1. monoclinic La4SnPTe2 (P2/m): r2SCAN density 5.998 g/cm³, mean distance to the nearest neighbour 3.147 Å, lattice constant a 7.837 Å, lattice constant b 4.521 Å, lattice constant c 7.948 Å, β of the conventional cell 109.2 °
2. hexagonal TaW4MoN6 (P-6m2): PBEsol+DMFT largest lasting moment of a d shell in the paramagnet 0.140 μB, largest instantaneous moment of a d shell 1.730 μB, mass enhancement of the quasiparticles 1.034
3. hexagonal Y3Au2Ag3 (P-62m): r2SCAN formation energy -0.59 eV per atom
4. ScInSi2O7 (Imma): HSE06 computed smallest direct gap 5.264 eV
5. monoclinic ordered Ba2Al0.5In0.5SnP (Pm): PBEsol volume 34.4 Å³ per atom
6. orthorhombic MgIn2O4 (Cmce): HSE06 formation energy -1.84 eV per atom
7. VMn2Si (P4/mmm), -1.5% biaxial strain in the (001) plane: LDA computed band gap 0.00 eV
8. tetragonal Ti2Cu3 (I4/mmm): HISS magnetic moment 0.39 μB per atom
9. tetragonal HfRh (P4/mmm), constrained to the TiRh lattice: HSE06 computed band gap 0.00 eV; vs expt.: unstrained HfRh (phase not stated): band gap 0 eV (a metal, no gap)
10. tetragonal Pb3SnTi2O9 (P4/mmm), at 1.5 GPa: HSE06 computed smallest direct gap 2.940 eV
11. orthorhombic YPtSiGe (Cmcm): PBEsol density of states within about 0.4 eV of the Fermi level 0.299 states/eV per atom, energy relative to the C2/m order -51.19 meV/atom
12. B5P2AsSb2 (P1), P1 order with 67% unlike pairs: RPA@r2SCAN energy relative to the C2 order 1.577 meV/atom